First-principles data

[rev-vdW-DF2] elementary step SiFI₃* → SiI₃* + F* on the Si-terminated (210) surface of HfSi (cell with b < c < a) (remark: it probably has a faster way to split): transition-state F–Si bond length for the bond being broken = 2.83 Å, rigid-slab imaginary frequency at the first-order saddle point, given as a positive number = 66 cm^-1, net adsorbate charge at the transition state from Bader analysis = -1.28 e, ΔE_ZPE‡ for the forward reaction = -0.02 eV
[rev-vdW-DF2] the reaction SiF3* → SiF2* + F* on Mo/Si-terminated tetragonal MoSi2(110): transition-state F–Si bond length for the bond being broken = 2.81 Å, rigid-slab imaginary frequency at the first-order saddle point, given as a positive number = 43 cm^-1, net adsorbate charge at the transition state from Bader analysis = -0.89 e, ΔE_ZPE‡ for the forward reaction = -0.03 eV